Computed values

amorphous SiO2 with 4.1 OH/nm², hexafluoroacetylacetone (enol) adsorbed, cell footprint 1.45 nm² by transition-state theory on rev-vdW-DF2//r2SCAN+rVV10 (remark: not checked against measurements; one patch of a glass that a learned potential made; the slab has a lower form) -> activation energy of non-dissociative desorption at 250 °C (Arrhenius) 0.68 eV, log10 of the molecular desorption rate constant in s⁻¹ at 150 °C 10.1, log10 of the molecular desorption rate constant in s⁻¹ at 250 °C 11.7, log10 of the molecular desorption rate constant in s⁻¹ at 350 °C 12.7
clean Ru(0001), HfI4 adsorbed on a full inhibitor layer of pyridine (bound by pyridine → pyridine*; 2.5 per nm²), less one molecule per cell,, cell footprint 1.57 nm² by transition-state theory on rev-vdW-DF2//r2SCAN+rVV10 (remark: not checked against measurements; the inhibitors move aside, over an unknown barrier; with estimated vibrations) -> activation energy of non-dissociative desorption at 250 °C (Arrhenius) 3.45 eV, log10 of the molecular desorption rate constant in s⁻¹ at 150 °C -22.5, log10 of the molecular desorption rate constant in s⁻¹ at 250 °C -14.7, log10 of the molecular desorption rate constant in s⁻¹ at 350 °C -9.4
non-crystalline Si3N4 with 4.3 surface NH2 and 4.3 surface NH per square nanometer, GeH4 adsorbed, cell footprint 1.16 nm² by transition-state theory on r2SCAN+rVV10 (remark: not checked against measurements; one patch of a glass that a learned potential made; the slab has a lower form) -> activation energy of non-dissociative desorption at 250 °C (Arrhenius) 0.22 eV, log₁₀ of the Arrhenius prefactor for desorption of the intact molecule, in s⁻¹, at 250 °C 14.6, log10 of the molecular desorption rate constant in s⁻¹ at 150 °C 11.9, log10 of the molecular desorption rate constant in s⁻¹ at 250 °C 12.4, log10 of the molecular desorption rate constant in s⁻¹ at 350 °C 12.7, log10 of the molecular desorption rate constant in s⁻¹ at 450 °C 12.9
bare amorphous Al2O3, RuO4 adsorbed, 1.11 nm² cell by transition-state theory on rev-vdW-DF2//r2SCAN+rVV10 (remark: this method missed its lab check on desorption; one patch of a glass that a learned potential made) -> activation energy of non-dissociative desorption at 250 °C (Arrhenius) 1.21 eV, log10 of the molecular desorption rate constant in s⁻¹ at 150 °C 3.1, log10 of the molecular desorption rate constant in s⁻¹ at 250 °C 5.8, log10 of the molecular desorption rate constant in s⁻¹ at 350 °C 7.7, log10 of the molecular desorption rate constant in s⁻¹ at 450 °C 9.0
clean W(110), (cyclopentadienyl)tris(dimethylamido)hafnium adsorbed on a full inhibitor layer of thiophene (bound by thiophene → C4H4S*; 2.7 per nm²), cell footprint 1.48 nm² by transition-state theory on optB88-vdW//r2SCAN+rVV10 (remark: not checked against measurements; with estimated vibrations) -> activation energy of non-dissociative desorption at 250 °C (Arrhenius) 1.03 eV, log10 of the molecular desorption rate constant in s⁻¹ at 150 °C 6.9, log10 of the molecular desorption rate constant in s⁻¹ at 250 °C 9.2, log10 of the molecular desorption rate constant in s⁻¹ at 350 °C 10.8
bare amorphous HfO2, RuO4 adsorbed, 1.19 nm² cell by transition-state theory on rev-vdW-DF2//r2SCAN+rVV10 (remark: this method missed its lab check on desorption; one patch of a glass that a learned potential made) -> activation energy of non-dissociative desorption at 250 °C (Arrhenius) 1.07 eV, log10 of the molecular desorption rate constant in s⁻¹ at 150 °C 4.4, log10 of the molecular desorption rate constant in s⁻¹ at 250 °C 6.8, log10 of the molecular desorption rate constant in s⁻¹ at 350 °C 8.5, log10 of the molecular desorption rate constant in s⁻¹ at 450 °C 9.6
clean Cu(111), benzotriazole adsorbed, cell footprint 0.88 nm² by transition-state theory on r2SCAN+rVV10 -> activation energy of non-dissociative desorption at 250 °C (Arrhenius) 1.01 eV, log₁₀ of the Arrhenius prefactor for desorption of the intact molecule, in s⁻¹, at 250 °C 17.4, log10 of the molecular desorption rate constant in s⁻¹ at 150 °C 5.4, log10 of the molecular desorption rate constant in s⁻¹ at 250 °C 7.7, log10 of the molecular desorption rate constant in s⁻¹ at 350 °C 9.2, log10 of the molecular desorption rate constant in s⁻¹ at 450 °C 10.3
clean Mo(110), Mo(CO)6 adsorbed on a full inhibitor layer of butanethiol (bound by BuSH → C4H9S* + ½ H2; 5.9 per nm²), less one molecule per cell,, cell footprint 1.54 nm² by transition-state theory on r2SCAN+rVV10 (remark: not checked against measurements; with estimated vibrations) -> activation energy of non-dissociative desorption at 250 °C (Arrhenius) 0.40 eV, log₁₀ of the Arrhenius prefactor for desorption of the intact molecule, in s⁻¹, at 250 °C 16.4, log10 of the molecular desorption rate constant in s⁻¹ at 150 °C 11.7, log10 of the molecular desorption rate constant in s⁻¹ at 250 °C 12.6